Simulation summary

At the a dielectric-dependent hybrid + SOC level, SrSnO3/KTaO3 grown on BaTiO3(001) shows a valence band offset (SrSnO3 relative to KTaO3) of -0.425 eV, a calculated energy gap of SrSnO3 of 4.50 eV and a calculated energy gap of KTaO3 of 3.77 eV.
At the HSE06 + SOC level, HgMgSe (31.25% Hg)/In0.5625Ga0.4375As0.125P0.25Sb0.625 grown on CdS0.125Se0.875(110) shows a valence band offset (Hg0.3125Mg0.6875Se relative to In0.5625Ga0.4375As0.125P0.25Sb0.625) of -1.48 eV and a calculated energy gap of Hg0.3125Mg0.6875Se of 1.81 eV.
According to a dielectric-dependent hybrid + SOC, β-AlGaO3/β-(Al0.125Ga0.875)2O3 grown on β-AlGaO3(−201) (remark: this method failed a lab check: barrier for holes) has a valence band offset (β-AlGaO3 relative to β-(Al0.125Ga0.875)2O3) of -0.201 eV.
At the a dielectric-dependent hybrid + SOC level, SrHfO3/Ba0.5Ca0.5SnO3 grown on SrZrO3(001) shows a valence band offset (SrHfO3 relative to Ba0.5Ca0.5SnO3) of 0.156 eV, a calculated energy gap of SrHfO3 of 6.43 eV and a calculated energy gap of Ba0.5Ca0.5SnO3 of 3.78 eV.
According to HSE06 + SOC, CdSe/InAs grown on GaSb(110) has a valence band offset (CdSe relative to InAs) of -0.825 eV, a calculated energy gap of CdSe of 1.39 eV and a calculated energy gap of InAs of 0.253 eV.
At the a dielectric-dependent hybrid + SOC level, LaScO3/PbHfO3 grown on LaScO3(001) shows a valence band offset (LaScO3 relative to PbHfO3) of -0.816 eV, a calculated energy gap of LaScO3 of 6.17 eV and a calculated energy gap of PbHfO3 of 3.45 eV.
According to a dielectric-dependent hybrid + SOC, SrSn0.5Ti0.5O3/SrZr0.25Sn0.75O3 grown on KSbO3(001) has a valence band offset (SrSn0.5Ti0.5O3 relative to SrZr0.25Sn0.75O3) of 0.399 eV, a calculated energy gap of SrSn0.5Ti0.5O3 of 5.22 eV and a calculated energy gap of SrZr0.25Sn0.75O3 of 5.67 eV.
At the a dielectric-dependent hybrid + SOC level, SrHf0.5Ge0.5O3/KNb0.75Sb0.25O3 grown on KNb0.75Sb0.25O3(001) shows a valence band offset (SrHf0.5Ge0.5O3 relative to KNb0.75Sb0.25O3) of -0.0701 eV, a calculated energy gap of SrHf0.5Ge0.5O3 of 6.97 eV and a calculated energy gap of KNb0.75Sb0.25O3 of 3.20 eV.
According to HSE06 + SOC, AlGaN (18.75% Al)/AlGaN (56.25% Al) grown on Al0.1875Ga0.8125N(0001) (remark: this method failed a lab check: barrier for holes) has a valence band offset (Al0.1875Ga0.8125N relative to Al0.5625Ga0.4375N) of 0.251 eV.
According to HSE06 + SOC, InPSb (93.75% Sb)/Zn0.0625Cd0.5625Mg0.375Te grown on MgTe(110) has a valence band offset (InP0.0625Sb0.9375 relative to Zn0.0625Cd0.5625Mg0.375Te) of 0.963 eV, a calculated energy gap of InP0.0625Sb0.9375 of 0.0630 eV and a calculated energy gap of Zn0.0625Cd0.5625Mg0.375Te of 1.87 eV.
At the a dielectric-dependent hybrid + SOC level, LaAl0.75Sc0.25O3/AgTa0.5Sb0.5O3 grown on LaAl0.75Sc0.25O3(001) shows a valence band offset (LaAl0.75Sc0.25O3 relative to AgTa0.5Sb0.5O3) of -0.478 eV, a calculated energy gap of LaAl0.75Sc0.25O3 of 5.93 eV and a calculated energy gap of AgTa0.5Sb0.5O3 of 3.78 eV.
At the HSE06 + SOC level, AlN/Al0.6875Ga0.3125N on AlN(0001) (remark: this method failed a lab check: barrier for holes) shows a valence band offset (AlN relative to Al0.6875Ga0.3125N) of -0.277 eV.
According to HSE06 + SOC, In0.5Al0.125Ga0.375P/ZnMgSe (56.25% Zn) grown on Ge(110) has a valence band offset (In0.5Al0.125Ga0.375P relative to Zn0.5625Mg0.4375Se) of 0.710 eV, a calculated energy gap of In0.5Al0.125Ga0.375P of 2.08 eV and a calculated energy gap of Zn0.5625Mg0.4375Se of 2.77 eV.
At the HSE06 + SOC level, AlGaN (81.25% Al)/AlGaN (50% Al) grown on AlN(10−10) (remark: this method failed a lab check: barrier for holes) shows a valence band offset (Al0.8125Ga0.1875N relative to Al0.5Ga0.5N) of -0.280 eV.
At the HSE06 + SOC level, InAs/Zn0.5Cd0.5Se0.25Te0.75 grown on InAs(110) shows a valence band offset (InAs relative to Zn0.5Cd0.5Se0.25Te0.75) of 0.149 eV, a calculated energy gap of InAs of 0.300 eV and a calculated energy gap of Zn0.5Cd0.5Se0.25Te0.75 of 1.43 eV.
According to HSE06 + SOC, SiGe (90.625% Ge)/Hg0.125Zn0.6875Cd0.1875S grown on GaAs(110) has a valence band offset (Si0.09375Ge0.90625 relative to Hg0.125Zn0.6875Cd0.1875S) of 1.91 eV, a calculated energy gap of Si0.09375Ge0.90625 of 0.745 eV and a calculated energy gap of Hg0.125Zn0.6875Cd0.1875S of 2.28 eV.